First-principles data

- bare Ru(0001), band of the antisymmetric C-H stretch of CH3 bonded to Al (2 modes per cell) at the reacting site before the step AlMe2* → AlMe* + Me* (earlier: AlMe3 monomer dissociates at its bond to Me), 1.0 nm² cell: r²SCAN+rVV10 (remark: such values missed their lab check in r2SCAN+rVV10; one Me had left the Al atom beforehand, which the equation doesn't show; other bonds also changed, which the equation doesn't show) intensity-weighted mean harmonic frequency 3091 cm^-1, anharmonic vibrational frequency in the Morse approximation 2963 cm^-1, ν̃_harm with H replaced by ²H 2286 cm^-1
- α-cristobalite SiO2(101) with a single-silanol density of 4.9 nm⁻², band of the O-H stretch of weakly hydrogen-bonded OH bonded to Si (one mode per cell) at the reacting site after the step O-H* + Si(nPr)(OMe)3 → O-Si(OMe)3* + C3H8, lateral cell size 1.6 nm²: PBEsol (remark: such values missed their lab check in r2SCAN+rVV10; the product may have lower forms) harmonic frequency 3547 cm^-1
- alpha-Al2O3 (space group R-3c, No. 167), substitutional Zr impurity at the Al site paired with a substitutional C impurity at the O site, charge +1, C1 symmetry, local vibrational mode: the only one: HSE06 at r²SCAN's lattice (remark: its lab check passed, but had no case like this; may lie within the host's longitudinal optical band) harmonic vibrational frequency (80-site supercell, single k-point) 935 cm^-1
- β-Si3N4(0001) with 6.0 NH2 and 6.0 NH per nm², band of the antisymmetric Si-N stretch of NH2 bonded to two Si (one mode per cell) at the reacting site before the step N-MoF5* + NH3 → N-MoF4(NH2)* + HF (earlier: MoF6 binds at N-H and loses F as HF; one surface proton had also moved), 1.5 nm² cell: r²SCAN+rVV10 (remark: such values missed their lab check in r2SCAN+rVV10; less sure, as it couples to atoms that were held) harmonic frequency 731 cm^-1